With HSE06 hybrid DFT, we obtain for Se at the S position (next to 3 Cu and 1 Ge) in copper germanium sulfide (Imm2, No. 44) (substituted fraction x = 1/15) an average DOS within approximately ±0.4 eV of the Fermi level of 0.015 states/eV per atom.
Calculations on Cd substituting for In (9-fold site) in AgIn5 (I4/mcm) (1 in 20) with r2SCAN meta-GGA yield an average DOS within approximately ±0.4 eV of the Fermi level of 0.336 states/eV per atom.